DFT results

HSE06 on r2SCAN geometries run on cubic gallium arsenide (F-43m), Bi substituting for As at the Ga core of the full 60° dislocation, Burgers vector 1/2⟨110⟩, line along ⟨110⟩, glide plane (111), core structure: glide set, with a 5/7 ring and a single period, one defect per 16.0 Å of line (remark: the same calculation in r2SCAN missed its lab check in Si) finished: binding energy to the dislocation in charge state 0 (positive = attractive) = 0.80 eV